With DFT-PBEsol, we obtain for ZrMo5 [Cmmm] (remark: without LO-TO splitting) an ω<sub>max</sub>(Γ) of 261 cm⁻¹.